Simulation summary

We ran DD-RSH-CAM on the W$_\text{i}$ defect in monoclinic HfO$_{2}$ [P2$_{1}$/c] and found that its minimum W–O interatomic distance in charge state -1 is 2.10 Å and its minimum W–O interatomic distance in charge state -2 is 2.11 Å.
We ran DD-RSH-CAM on the W$_\text{Ge}$ defect in rutile GeO$_{2}$ and found that its minimum W–O interatomic distance in charge state +2 is 1.88 Å, its off-center distance of the W dopant, charge state +2 is 0.00 Å, its minimum W–O interatomic distance in charge state +1 is 1.93 Å and its off-center distance of the W dopant, charge state +1 is 0.00 Å.